Relaxed structures from a DFT study of the gas-phase abstraction Ga(CH3)3 + Br → Ga(CH2)(CH3)2 + HBr

They can include metastable forms and fragments. Learned potentials proposed many of the starting structures.

The reactants' complex (1 Br, 3 C, 1 Ga and 9 H atoms, doublet), relaxed in ωB97X-D3(BJ):
14
pbc="F F F"
Ga -0.304 -0.351 0.512
C -0.631 -1.66 -0.911
H 0.23 -2.335 -1.025
H -0.839 -1.174 -1.877
H -1.505 -2.275 -0.642
C -1.158 1.38 0.86
H -2.109 1.213 1.393
H -0.522 2.007 1.501
H -1.38 1.923 -0.071
C 1.783 0.595 -0.49
H 2.318 -0.352 -0.598
H 1.292 1.028 -1.367
H 2.044 1.248 0.346
Br 0.782 -1.246 2.369
